Simulation summary

At the r²SCAN level, an O atom (bonded to 2 In and 1 Ga; 2.77 Å from the defect) at an O vacancy (charge +2; the missing O was bonded to 2 In and 1 Ga; nearest metals In at 2.3 Å, In at 2.5 Å, Ga at 3.0 Å, In at 3.2 Å and Ga at 3.4 Å) in InGaZnO₄ in the amorphous phase (remark: such values missed their lab check; a learned potential made the glass) shows a C_Q(¹⁷O) of 5.22 MHz and a quadrupolar asymmetry of 0.48.